{"formula": "ZnSnTe2", "case": "2D sheet", "xc": "LDA", "computed energy band gap [eV]": 1.00}
{"formula": "zirconium(IV) sulfide", "case": "2D sheet, 180°-twisted bilayer, S-on-S stacking", "xc": "LDA", "electron affinity χ [eV]": 5.69}
{"formula": "ordered Sn0.5Ge0.5C", "sg": "P-4m2", "xc": "PBEsol", "volume per atom [Å^3/atom]": 13.8}
{"formula": "Heusler FeCo2Ge", "sg": "Fm-3m", "xc": "PBE", "largest local magnetic moment (spin contribution) [μB]": 2.846}